the reaction Ti(C2H5)Cl3* + H* → TiCl3* + C2H6* on Al-terminated γ-TiAl(110) was studied in optB88-vdW//rev-vdW-DF2 (remark: the same calculation in rev-vdW-DF2 missed its lab check; a much lower path may exist), where its activation energy Ea (reference: reactants adsorbed separately) equals 1.31 eV.
the reaction H2O* + O* → 2 OH* on Ru(10-15) was studied in RPBE//rev-vdW-DF2 (remark: the barrier may be too low, as DFT didn't follow the whole path), where its activation energy Ea (reference: reactants adsorbed separately) equals 0.71 eV.
RuF5(a) + Al(a) → RuF4(a) + AlF(a) on RuAl(100) (Al-terminated) was studied in rev-vdW-DF2 (remark: this method missed its lab check; the saddle is only one stage's, and another may be higher; DFT didn't follow the whole path), where its activation energy Ea (reference: reactants adsorbed separately) equals 0.32 eV.
the reaction CH3C(CH2)CH2* + O* → CH3C(CH)CH2* + OH* on the W(110) surface was studied in r2SCAN+rVV10//rev-vdW-DF2 (remark: the same calculation in rev-vdW-DF2 missed its lab check), where its activation energy Ea (reference: reactants adsorbed separately) equals 1.49 eV.